tetragonal Pb2RbCs2Cl7 (I4/mmm, #139) by r²SCAN+rVV10 -> calculated VBM–CBM gap 2.8 eV
rhombohedral CrCs2Te3O12 (R-3m, #166) by r2SCAN -> calculated VBM–CBM gap 0.4 eV
Sc4As2PS (P2/m) by r2SCAN -> calculated VBM–CBM gap 0.0 eV
R-phase FeBiO3 by HSE06 -> calculated VBM–CBM gap 3.4 eV
monoclinic Cr2GaBiS6 (P21/m, #11) by HSE06 -> calculated VBM–CBM gap 1.9 eV
tetragonal GaRh2LaSi (P4/nmm, #129) by HSE06 -> calculated VBM–CBM gap 0.0 eV
orthorhombic Al5ZnBa2 (Cmcm, #63) by r2SCAN -> calculated VBM–CBM gap 0.0 eV
tetragonal Ru3W (I4/mmm, #139) by HSE06 -> calculated VBM–CBM gap 0.0 eV
triclinic H3BO3 by HSE06 -> calculated VBM–CBM gap 8.2 eV
monoclinic C14H10Cl4 (P21, #4) by r²SCAN+rVV10 -> calculated VBM–CBM gap 4.0 eV
monoclinic Ag5Br2F3 (C2/m, #12) by HSE06 -> calculated VBM–CBM gap 1.5 eV
Li2ZnGeS4 (Pna21) by r2SCAN -> calculated VBM–CBM gap 3.2 eV; vs expt.: Li2ZnGeS4 (β, monoclinic, Pc): band gap = 3.49 eV